Ga2Al2Te5S (Cm)
functional: LDA
remark: doubtful: this method may have relaxed the cell to another structure than the given one
E_mix (ref. GaAlS3 and GaAlTe3, both Cmc21): 36.30 meV atom⁻¹